Simulation summary

At the AM05 level, the (11-20) surface of AgCu3 (space group R-3m) (6.6 Å film) (remark: doubtful: it includes the strain energy of another functional's geometry) shows a surface energy σ of 1.62 J/m^2.
At the DFT-r2SCAN level, the (1 1 0) facet of Mo₃Ta₅ (space group #123) (6.8 Å film) shows a surface energy σ of 2.83 J/m^2.
According to PET-OMat-S (machine-learned potential), the (0 0 1) facet of RuU₂C₂ (space group #139) (12.3 Å film) has a surface energy σ of 1.82 J/m^2.
According to DFT-HSE06, the (0 1 0) facet of Ga₃InPAs₃ (space group #1) (8.1 Å film) has a surface energy σ of 0.61 J/m^2.
At the r2SCAN+SOC level, the (1 1 0) facet of AlIrTiMg (space group #216) (13.1 Å film) shows a surface energy σ of 1.91 J/m^2.
According to DFT-r2SCAN, the (11-20) facet of Pd₂PtGe₄ (space group #166) (9.8 Å film) has a surface energy σ of 0.98 J/m^2.
At the HISS level, the (1 1 0) facet of Mo₂Nb (space group #139) (13.4 Å film) (remark: doubtful: it includes the strain energy of another functional's geometry) shows a surface energy σ of 3.28 J/m^2.
At the HISS level, the (1 1 0) facet of NiHf₂C (space group #63) (9.8 Å film) (remark: doubtful: it includes the strain energy of another functional's geometry) shows a surface energy σ of 2.83 J/m^2.
According to PET-OMat-S (machine-learned potential), the (100) surface of In3Al2Sb5 (space group Imm2) (9.0 Å film) has a surface energy σ of 0.41 J/m^2.
At the MACE-MPA-0+D3(BJ) (machine-learned potential) level, the (1 1 0) facet of CdMgTe₂ (space group #26) (11.9 Å film) shows a surface energy σ of 0.36 J/m^2.
At the DFT-PBEsol level, the (1 0 1) facet of PtCoZr₄ (space group #124) (8.3 Å film) shows a surface energy σ of 1.96 J/m^2.
According to DFT-HSE06, the (0001) facet of hexagonal InNi₃ (6.2 Å film) (remark: doubtful: it includes the strain energy of another functional's geometry) has a surface energy σ of 1.25 J/m^2.
At the LDA (VWN) level, the (0001) facet of Mo₂TaTi₂ (space group #166) (4.6 Å film) (remark: doubtful: it includes the strain energy of another functional's geometry) shows a surface energy σ of 2.42 J/m^2.
At the PET-MAD-S 1.6 (machine-learned potential) level, the (11-20) facet of SnTa₄C₂P (space group #187) (8.1 Å film) shows a surface energy σ of 2.41 J/m^2.
According to HSE03, the (11-20) facet of Cu₂ScCaGe₂ (space group #164) (8.4 Å film) (remark: doubtful: it includes the strain energy of another functional's geometry) has a surface energy σ of 1.28 J/m^2.
At the DFT-r2SCAN level, the (11-20) facet of CuMgS₂ (space group #156) (5.7 Å film) shows a surface energy σ of 0.58 J/m^2.
At the DFT (LDA) level, the (0 0 1) facet of Ni₄Co (space group #87) (3.5 Å film) (remark: doubtful: it includes the strain energy of another functional's geometry) shows a surface energy σ of 3.18 J/m^2.
At the DFT (LDA) level, the (0 0 1) facet of Al₂La₈Ge (space group #12) (13.4 Å film) (remark: doubtful: it includes the strain energy of another functional's geometry) shows a surface energy σ of 1.00 J/m^2.
According to SevenNet-0 (machine-learned potential), the (1 0 0) facet of ScLuO₃ (space group #62) (11.3 Å film) has a surface energy σ of 1.21 J/m^2.
At the PET-MAD-S 1.6 (machine-learned potential) level, the (1 1 0) facet of Pd₂ScY (space group #123) (7.1 Å film) shows a surface energy σ of 1.14 J/m^2.
According to DFT-PBEsol, the (1 0 0) facet of ZrCa₂O₄ (space group #55) (11.4 Å film) has a surface energy σ of 1.38 J/m^2.
At the DFT-PBEsol level, the (001) surface of HfNb2Sb (space group Cmcm) (3.6 Å film) shows a surface energy σ of 2.04 J/m^2.
According to HISS, the (11-20) facet of Cu₂Ni₃Ru (space group #156) (6.3 Å film) (remark: doubtful: it includes the strain energy of another functional's geometry) has a surface energy σ of 1.56 J/m^2.
According to DFT-PBEsol, the (10-11) facet of CoSb₂O₆ (space group #162) (9.4 Å film) (remark: not the ground state) has a surface energy σ of 0.89 J/m^2.
According to WC, the (0 1 0) facet of CuAu₃Mg₂ (space group #65) (6.7 Å film) (remark: doubtful: it includes the strain energy of another functional's geometry) has a surface energy σ of 1.29 J/m^2.
At the DFT-PBEsol level, the (0 0 1) facet of Al₂Cu₃Au (space group #141) (5.7 Å film) shows a surface energy σ of 1.76 J/m^2.
At the DFT-PBEsol level, the (100) surface of Mg4CuZn (space group I422) (13.1 Å film) shows a surface energy σ of 1.03 J/m^2.
At the HSEsol level, the (100) surface of HfPdCu (space group I4mm) (8.4 Å film) (remark: doubtful: it includes the strain energy of another functional's geometry) shows a surface energy σ of 2.48 J/m^2.
According to DFT-r2SCAN, the (0 1 0) facet of Al₃CuCoRh (space group #38) (6.2 Å film) has a surface energy σ of 1.64 J/m^2.
According to r2SCAN+rVV10, the (11-20) surface of SrPdF6 (space group R-3m) (14.5 Å film) has a surface energy σ of 0.38 J/m^2.
According to DFT-HSE06, the (11-20) facet of InRh₂Ba (space group #166) (9.2 Å film) (remark: doubtful: it includes the strain energy of another functional's geometry) has a surface energy σ of 0.93 J/m^2.
According to PET-MAD-S 1.6 (machine-learned potential), the (11-20) facet of AlIn₃As₂Sb₂ (space group #156) (4.4 Å film) has a surface energy σ of 0.39 J/m^2.